According to SCAN, orthorhombic Hf<sub>2</sub>ZrNbO<sub>8</sub> (Pmm2) (+2.4% biaxial strain parallel to (010)) has an energy relative to the unstrained cell of 10.40 meV/atom and a mean in-plane stress, positive in tension of 6.195 GPa.